amorphous In-Ga-Zn-O (In:Ga:Zn = 1:4:1), Ga atom (bonded to 4 O at 1.81 to 1.87 Å) (the 3rd highest in coupling of 3 such), defect-free, melt-quenched sample 6 / r2SCAN (remark: such values missed their lab check; a learned potential made the glass) / quadrupole coupling C_Q of ⁷¹Ga: -12.3 MHz / field-gradient asymmetry η: 0.88
amorphous gallium-zinc oxide (5:1 Ga:Zn), Ga atom (bonded to 4 O; 3.94 Å from the defect) at an O vacancy (charge +2; the missing O was bonded to 3 Ga; nearest metals Ga at 1.9 Å, Ga at 2.2 Å, Ga at 2.3 Å, Ga at 3.0 Å and Ga at 3.5 Å) / r2SCAN (remark: such values missed their lab check; a learned potential made the glass; the sign means little, as η is near 1) / quadrupole coupling C_Q of ⁷¹Ga: 16.6 MHz / field-gradient asymmetry η: 0.99